r2SCAN+rVV10 gives CH3NH3F (#160) a conduction-band density-of-states effective mass of 1.8 m₀, a CB effective density of states at 300 K of 6.2e+19 per cm³, an energy separation to the next conduction band of 2.36 eV, a m_h* of 4.3 m₀, a m_dh* of 12 m₀ and a N_v at 300 K of 1.1e+21 per cm³.